DFT results

Vanadium replacing Zr in Zr2N2O [Immm] ((100) biaxial strain ε∥ = +3% (ordered-cell indexing), 25% V) was studied in MGGAC, where its total magnetic moment per cell equals 1.002 μ_B and its maximum site-projected spin moment equals 1.004 μ_B.
Within rMS-RPBEl, Ti2FeIr(110) [Fm-3m] (8.5 Å thick film) (remark: doubtful: it includes the strain energy of another functional's geometry) is found to have a surface energy per unit area of 2.26 J/m2.